Crystal  System  Theory  Remark  Result
a-InGaZnO$_4$  O atom (bonded to 2 In and 1 Ga; 3.16 Å from the defect) at interstitial H (charge +1; as a hydroxyl; nearest metals Ga at 2.3 Å, In at 2.5 Å, Zn at 2.5 Å, In at 2.8 Å and In at 3.4 Å)  HSE06 on r2SCAN geometries  such values missed their lab check; a learned potential made the glass; includes a lasting rearrangement of the glass  electric quadrupole coupling constant C_Q of the O-17 nucleus -5.22 MHz
a-In-Ga-O (cation ratio In:Ga = 1:1)  O atom (bonded to 1 In and 2 Ga; 1.54 Å from the defect) at interstitial H (charge -1; as a hydroxyl; nearest metals Ga at 2.5 Å, In at 2.5 Å, In at 2.7 Å, In at 2.7 Å and In at 2.8 Å)  LAK on r2SCAN geometries  such values missed their lab check; a learned potential made the glass; it may ionize in a larger cell; metals trap two of the electrons, and in HSE06 such forms are almost never as stable as charge +1; includes a lasting rearrangement of the glass; the sign means little, as η is near 1  electric quadrupole coupling constant C_Q of the O-17 nucleus -3.20 MHz
a-InGaZnO (In:Ga:Zn = 2:1:3)  O atom (neighbours Zn at 1.96 Å (which has 4 O), Ga at 1.99 Å (5 O), Zn at 2.03 Å (4 O), Zn at 2.06 Å (4 O); 3.7 Å from the defect) at interstitial H (charge -1; as H on metal; nearest metals Zn at 1.7 Å, Zn at 1.7 Å, Zn at 2.6 Å, Zn at 2.7 Å and Zn at 3.0 Å)  HSE06 on r2SCAN geometries  such values missed their lab check; a learned potential made the glass; usually not the lowest form at this charge; includes a lasting rearrangement of the glass  electric quadrupole coupling constant C_Q of the O-17 nucleus 2.50 MHz; electric field gradient asymmetry parameter 0.25
a-In-Ga-O (cation ratio In:Ga = 1:2)  O atom (bonded to 1 In and 2 Ga; 3.53 Å from the defect) at an O vacancy holding one H (charge +1; as H on metal; the missing O was bonded to 1 In and 2 Ga; nearest metals Ga at 1.8 Å, Ga at 1.9 Å, In at 2.1 Å, Ga at 3.0 Å and Ga at 3.3 Å)  LAK on r2SCAN geometries  such values missed their lab check; a learned potential made the glass  electric quadrupole coupling constant C_Q of the O-17 nucleus 4.93 MHz
amorphous In-Ga oxide (In:Ga = 1:5)  O atom (bonded to 1 In and 2 Ga; 3.39 Å from the defect) at interstitial H (charge -1; as a hydroxyl; nearest metals Ga at 2.4 Å, Ga at 2.6 Å, Ga at 2.7 Å, Ga at 2.7 Å and Ga at 2.8 Å)  r²SCAN  such values missed their lab check; a learned potential made the glass; metals trap two of the electrons, and in HSE06 such forms are almost never as stable as charge +1  electric quadrupole coupling constant C_Q of the O-17 nucleus 4.04 MHz; electric field gradient asymmetry parameter 0.19
a-In-Zn-O (cation ratio In:Zn = 1:3)  O atom (bonded to 3 In; 3.42 Å from the defect) at interstitial H (charge +1; as a hydroxyl; nearest metals Zn at 2.3 Å, Zn at 2.4 Å, In at 2.6 Å, In at 2.8 Å and In at 2.9 Å)  LAK on r2SCAN geometries  such values missed their lab check; a learned potential made the glass  electric quadrupole coupling constant C_Q of the O-17 nucleus 4.40 MHz
amorphous In-Ga-Zn oxide (In:Ga:Zn = 5:1:3)  O atom (bonded to 2 In and 2 Zn; 3.82 Å from the defect) at an O vacancy holding one H (charge -1; as H on metal; the missing O was bonded to 2 In and 2 Zn; nearest metals In at 1.7 Å, In at 2.0 Å, Zn at 2.3 Å, Zn at 2.9 Å and Ga at 3.6 Å)  LAK on r2SCAN geometries  such values missed their lab check; a learned potential made the glass; it may ionize in a larger cell; metals trap two of the electrons, and in HSE06 such forms are almost never as stable as charge +1  electric quadrupole coupling constant C_Q of the O-17 nucleus -1.79 MHz
a-InGaZnO (In:Ga:Zn = 3:1:2)  O atom (bonded to 4 In; 3.16 Å from the defect) at an O vacancy holding two H (charge 0; as two H on metals; the missing O was bonded to 2 In, 1 Ga and 1 Zn; nearest metals In at 2.0 Å, In at 2.2 Å, Ga at 2.3 Å, Zn at 2.8 Å and Ga at 3.3 Å)  LAK on r2SCAN geometries  such values missed their lab check; a learned potential made the glass; includes a lasting rearrangement of the glass  electric quadrupole coupling constant C_Q of the O-17 nucleus 1.04 MHz
a-Ga-Zn-O (cation ratio Ga:Zn = 1:5)  O atom (bonded to 1 Ga and 2 Zn; 1.68 Å from the defect) at interstitial H (charge +1; as a hydroxyl; nearest metals Zn at 2.3 Å, Zn at 2.3 Å, Zn at 2.4 Å, Zn at 2.6 Å and Zn at 2.9 Å)  LAK on r2SCAN geometries  such values missed their lab check; a learned potential made the glass  electric quadrupole coupling constant C_Q of the O-17 nucleus 3.57 MHz
a-InGaZnO (In:Ga:Zn = 1:1:4)  O atom (bonded to 2 In and 2 Zn at 1.99 to 2.40 Å), quenched sample no. 6, free of defects  r2SCAN with semicore states  such values missed their lab check; a learned potential made the glass  electric quadrupole coupling constant C_Q of the O-17 nucleus -2.42 MHz
a-InGaZnO (In:Ga:Zn = 10:1:1)  O atom (bonded to 3 In and 1 Zn; 3.64 Å from the defect) at an O vacancy (charge +2; the missing O was bonded to 3 In; nearest metals In at 1.8 Å, In at 2.4 Å, In at 2.5 Å, In at 3.2 Å and In at 3.3 Å)  HSE06 on r2SCAN geometries  such values missed their lab check; a learned potential made the glass  electric quadrupole coupling constant C_Q of the O-17 nucleus 3.49 MHz
a-Ga-Zn-O (cation ratio Ga:Zn = 1:2)  O atom (bonded to 4 Zn; 2.56 Å from the defect) at an O vacancy holding two H (charge +2; as one H on metal and a hydroxyl; the missing O was bonded to 4 Zn; nearest metals Zn at 1.8 Å, Zn at 1.9 Å, Zn at 2.1 Å, Zn at 2.4 Å and Zn at 3.4 Å)  r²SCAN  such values missed their lab check; a learned potential made the glass; the sign means little, as η is near 1  electric quadrupole coupling constant C_Q of the O-17 nucleus 2.01 MHz; electric field gradient asymmetry parameter 0.92
amorphous In-Ga-Zn oxide (In:Ga:Zn = 1:1:2)  O atom (bonded to 1 In and 3 Zn; 3.32 Å from the defect) at an O vacancy (charge +2; the missing O was bonded to 2 In and 2 Zn; nearest metals Zn at 1.8 Å, In at 2.3 Å, In at 2.3 Å, Zn at 2.8 Å and Ga at 3.3 Å)  r²SCAN  such values missed their lab check; a learned potential made the glass  electric quadrupole coupling constant C_Q of the O-17 nucleus 1.25 MHz; electric field gradient asymmetry parameter 0.50
a-InGaZnO (In:Ga:Zn = 1:3:6)  O atom (bonded to 2 Ga and 1 Zn at 1.84 to 2.16 Å), quenched sample no. 5, free of defects  r2SCAN with semicore states  such values missed their lab check; a learned potential made the glass; the sign means little, as η is near 1  electric quadrupole coupling constant C_Q of the O-17 nucleus 4.44 MHz
amorphous In-Ga oxide (In:Ga = 2:1)  O atom (bonded to 2 In and 1 Ga at 1.86 to 2.13 Å), defect-free, quenched sample 4  r2SCAN with semicore states  such values missed their lab check; a learned potential made the glass  electric quadrupole coupling constant C_Q of the O-17 nucleus 5.30 MHz
a-In$_2$O$_3$  O atom (bonded to 4 In at 2.10 to 2.18 Å), quenched sample no. 6, free of defects  r2SCAN with semicore states  such values missed their lab check; a learned potential made the glass  electric quadrupole coupling constant C_Q of the O-17 nucleus 2.19 MHz
amorphous In-Zn oxide (In:Zn = 5:1)  O atom (bonded to 3 In at 2.03 to 2.12 Å), defect-free, quenched sample 5  r2SCAN with semicore states  such values missed their lab check; a learned potential made the glass  electric quadrupole coupling constant C_Q of the O-17 nucleus 5.21 MHz
a-Ga-Zn-O (cation ratio Ga:Zn = 2:1)  O atom (bonded to 2 Ga and 1 Zn at 1.82 to 1.97 Å) (the lower in coupling of 2 such), quenched sample no. 8, free of defects  r2SCAN with semicore states  such values missed their lab check; a learned potential made the glass  electric quadrupole coupling constant C_Q of the O-17 nucleus 5.16 MHz
a-InGaZnO (In:Ga:Zn = 2:1:2)  O atom (bonded to 1 In, 1 Ga and 1 Zn at 1.87 to 2.12 Å), quenched sample no. 5, free of defects  LAK on r2SCAN geometries  such values missed their lab check; a learned potential made the glass  electric quadrupole coupling constant C_Q of the O-17 nucleus 5.06 MHz
a-InGaZnO (In:Ga:Zn = 2:3:1)  O atom (bonded to 3 In and 1 Zn; 2.78 Å from the defect) at an O vacancy (charge +2; the missing O was bonded to 2 In, 1 Ga and 1 Zn; nearest metals In at 2.3 Å, In at 2.6 Å, Zn at 2.7 Å, Ga at 2.7 Å and In at 3.4 Å)  LAK on r2SCAN geometries  such values missed their lab check; a learned potential made the glass  electric quadrupole coupling constant C_Q of the O-17 nucleus -4.29 MHz
a-InGaZnO (In:Ga:Zn = 1:2:1)  O atom (bonded to 2 In and 2 Zn; 2.86 Å from the defect) at an O vacancy (charge 0; the missing O was bonded to 1 In and 2 Ga; nearest metals Ga at 1.5 Å, Ga at 1.6 Å, In at 2.3 Å, Zn at 2.9 Å and Zn at 2.9 Å)  r²SCAN  such values missed their lab check; a learned potential made the glass; the sign means little, as η is near 1  electric quadrupole coupling constant C_Q of the O-17 nucleus -2.09 MHz; electric field gradient asymmetry parameter 0.93
amorphous In-Ga-Zn oxide (In:Ga:Zn = 1:3:2)  O atom (bonded to 1 In, 1 Ga and 2 Zn; 3.86 Å from the defect) at interstitial H (charge +1; as a hydroxyl; nearest metals Ga at 2.3 Å, Zn at 2.4 Å, Zn at 2.5 Å, Zn at 2.7 Å and Ga at 2.9 Å)  HSE06 on r2SCAN geometries  such values missed their lab check; a learned potential made the glass; includes a lasting rearrangement of the glass; the sign means little, as η is near 1  electric quadrupole coupling constant C_Q of the O-17 nucleus -2.61 MHz
a-InGaZnO (In:Ga:Zn = 3:2:1)  O atom (bonded to 2 In and 1 Ga at 1.87 to 2.13 Å), quenched sample no. 3, free of defects  LAK on r2SCAN geometries  such values missed their lab check; a learned potential made the glass  electric quadrupole coupling constant C_Q of the O-17 nucleus 5.55 MHz
a-Ga$_2$O$_3$  O atom (bonded to 3 Ga at 1.79 to 2.19 Å), quenched sample no. 7, free of defects  LAK on r2SCAN geometries  such values missed their lab check; a learned potential made the glass; the sign means little, as η is near 1  electric quadrupole coupling constant C_Q of the O-17 nucleus 3.96 MHz
a-InGaZnO (In:Ga:Zn = 4:1:1)  O atom (bonded to 3 In; 2.85 Å from the defect) at an O vacancy holding two H (charge +2; as one H on metal and a hydroxyl; the missing O was bonded to 3 In; nearest metals In at 2.1 Å, In at 2.1 Å, In at 2.2 Å, In at 3.0 Å and In at 3.5 Å)  HSE06 on r2SCAN geometries  such values missed their lab check; a learned potential made the glass; the structure isn't a minimum in HSE06; the sign means little, as η is near 1  electric quadrupole coupling constant C_Q of the O-17 nucleus 3.78 MHz
a-InGaZnO (In:Ga:Zn = 3:1:1)  O atom (neighbours Ga at 1.90 Å (which has 4 O), In at 2.09 Å (5 O), In at 2.22 Å (6 O), In at 2.43 Å (6 O); 2.0 Å from the defect) at an O vacancy (charge +2; the missing O was bonded to 2 In and 1 Ga; nearest metals Ga at 1.7 Å, In at 2.1 Å, In at 2.3 Å, In at 3.2 Å and Ga at 3.3 Å)  LAK on r2SCAN geometries  such values missed their lab check; a learned potential made the glass  electric quadrupole coupling constant C_Q of the O-17 nucleus 2.68 MHz; electric field gradient asymmetry parameter 0.43
a-Ga-Zn-O (cation ratio Ga:Zn = 1:1)  O atom (bonded to 1 Ga and 2 Zn; 3.79 Å from the defect) at interstitial H (charge -1; as a hydroxyl; nearest metals Zn at 2.4 Å, Zn at 2.4 Å, Zn at 2.5 Å, Zn at 2.6 Å and Ga at 2.7 Å)  r²SCAN  such values missed their lab check; a learned potential made the glass; metals trap two of the electrons; includes a lasting rearrangement of the glass  electric quadrupole coupling constant C_Q of the O-17 nucleus 5.35 MHz; electric field gradient asymmetry parameter 0.77
amorphous In-Zn oxide (In:Zn = 1:5)  O atom (bonded to 4 Zn; 2.66 Å from the defect) at an O vacancy (charge +2; the missing O was bonded to 4 Zn; nearest metals Zn at 1.9 Å, Zn at 2.0 Å, Zn at 2.1 Å, Zn at 2.9 Å and Zn at 3.3 Å)  HSE06 on r2SCAN geometries  such values missed their lab check; a learned potential made the glass  electric quadrupole coupling constant C_Q of the O-17 nucleus -1.88 MHz
a-In-Zn-O (cation ratio In:Zn = 2:1)  O atom (bonded to 3 In and 1 Zn; 3.68 Å from the defect) at an O vacancy with one H 2.5 Å away (charge -1; as H on metal; the missing O was bonded to 4 In; the metals nearest to the vacant site are In at 1.6 Å, In at 1.9 Å, In at 2.4 Å, In at 2.6 Å and Zn at 3.6 Å)  r²SCAN  such values missed their lab check; a learned potential made the glass; it may ionize in a larger cell; metals trap two of the electrons, and in HSE06 such forms are almost never as stable as charge +1  electric quadrupole coupling constant C_Q of the O-17 nucleus 2.00 MHz; electric field gradient asymmetry parameter 0.27
a-InGaZnO (In:Ga:Zn = 1:4:1)  O atom (bonded to 3 Ga at 1.83 to 2.04 Å), quenched sample no. 5, free of defects  r2SCAN with semicore states  such values missed their lab check; a learned potential made the glass  electric quadrupole coupling constant C_Q of the O-17 nucleus 4.26 MHz
a-In-Ga-O (cation ratio In:Ga = 3:1)  O atom (bonded to 4 In at 2.09 to 2.41 Å), quenched sample no. 8, free of defects  r2SCAN with semicore states  such values missed their lab check; a learned potential made the glass; the sign means little, as η is near 1  electric quadrupole coupling constant C_Q of the O-17 nucleus 3.01 MHz
a-InGaZnO (In:Ga:Zn = 5:1:6)  O atom (bonded to 2 In and 2 Zn; 3.25 Å from the defect) at interstitial H (charge -1; as H on metal; nearest metals Zn at 1.6 Å, Zn at 1.7 Å, In at 3.1 Å, In at 3.4 Å and Zn at 3.4 Å)  HSE06 on r2SCAN geometries  such values missed their lab check; a learned potential made the glass; usually not the lowest form at this charge; includes a lasting rearrangement of the glass  electric quadrupole coupling constant C_Q of the O-17 nucleus 2.92 MHz